Calculated properties

Formula & Space group & System & Functional & Remark & Result \\
\hline
CdZn2HgTe4 & I-4 & - & PET-MAD-S 1.6 (machine-learned potential) & - & formation energy -0.49 eV atom⁻¹ \\
Mo2 Ru1 Ta1 W2 & #139 & - & PET-OMat-S (machine-learned potential) & - & softest optical mode frequency at q = 0 (negative if unstable) 78.54 cm⁻¹ \\
Al2 Co1 Fe1 & #123 & - & SevenNet-0 (machine-learned potential) & - & shear modulus (VRH average) 84.67 GPa; E$_{Hill}$ 221.8 GPa; single-crystal elastic constant C11 255.0 GPa; single-crystal elastic constant C12 163.1 GPa; single-crystal elastic constant C13 161.2 GPa; single-crystal elastic constant C33 269.1 GPa \\
Cr2MoVN4 & P-6m2 & -1.5% biaxial strain in the (0001) plane & r2SCAN+rVV10 & - & density of states within about 0.2 eV of the Fermi energy 0.446 states/eV per atom; total energy per atom referenced to zero strain 9.014 meV per atom; average in-plane stress (σ$_{xx}$ + σ$_{yy}$)/2 (tensile > 0) -11.64 GPa \\
Cd1 Mg7 S6 Se2 & #156 & +3% (0001) biaxial strain & HSE06+BSE & - & refractive index at λ = 589 nm from the Bethe–Salpeter equation 2.303 \\
La4InSnGe4 & P4/m & - & r2SCAN meta-GGA & doubtful & density of states within about 0.2 eV of the Fermi energy 0.451 states/eV per atom \\
C$_4$H$_4$GaI$_3$N$_2$ & #2 & -1.2% (010) biaxial strain & r2SCAN+D4 & doubtful & directionally averaged hole effective mass (harmonic mean) 1.992 mₑ \\
Ge1 I1 O6 Sc1 & #149 & same cell size and shape as ScPbIO$_6$ & r2SCAN meta-GGA & doubtful: two programs disagree under PBEsol & strong-absorption onset (α = 10 μm⁻¹) 3.235 eV; k at 589 nm 0.000; RI at 193 nm 1.828 \\